Calculated properties

[DFT (LDA)] PbCd3Se2S2 [C2], +3% shear strain between [001] and [010]: calculated band gap E_g = 1.30 eV
[DFT-HSE06] famatinite Cu3SbS4 (remark: doubtful): calculated band gap E_g = 0.82 eV [lab value: band gap 0.74 eV (famatinite, 298 K)]